When one impact of a neutral 6.8 eV Xe atom on uncovered Pt(111) substrate (θ_i = 30° from the normal, impact parameters b_1 = 0.97 Å and b_2 = 1.60 Å (both top-layer Pt), T_s = 0 K) is calculated with r2SCAN molecular dynamics (remark: not checked against measurements; one trajectory, not a mean), the no. of slab bonds still broken at the end is 0.00.